With HISS, we obtain for a Si dangling bond (backed by two O and one Ge) near the interface of SiO2 on Ge(001) (1.1 Å into the amorphous SiO2 from interface 2, total charge +1, reaction: Si-H + H in a bond of the channel → bare Si + H2) (remark: one path at one site in one model; the bonds that change differ from those named; more than one step, with one saddle converged; the same calculation in HSE06 missed its lab check) an energy of the transition state relative to the neutral dangling bond alone, H2 in the gas and a hole at the valence edge of Ge of 1.16 eV.